Simulation summary

O-precovered Ru(0001) (0.25 ML, hcp sites, 2×2), surface Ru atom (bonded to H and 9 Ru; 1.2 Å below the adsorbate-free surface's top heavy atom) beside intact adsorbed butanal, coverage 0.99 per nm²; PBEsol ΔSCF on r²SCAN+rVV10 geometries (remark: its lab check passed, but had no case like this); Fermi-referenced Ru 3d5/2 XPS binding energy calibrated to a single measured peak: 279.63 eV; Ru 3d5/2 binding energy shift relative to the substrate peak: -0.37 eV
bare, unpassivated (110) RuAl, surface Ru atom (bonded to 6 Al and 4 Ru, and to C and O of the adsorbate; 0.1 Å above the adsorbate-free surface's top heavy atom; one of 3 alike) beside intact adsorbed dicobalt hexacarbonyl tert-butylacetylene, coverage 1.00 per nm²; r²SCAN ΔSCF on r²SCAN+rVV10 geometries (remark: its lab check passed, but had no case like this; its calibration, in a metal, may not carry over; at best metastable, as a reacted form is lower); Fermi-referenced Ru 3d5/2 XPS binding energy calibrated to a single measured peak: 278.97 eV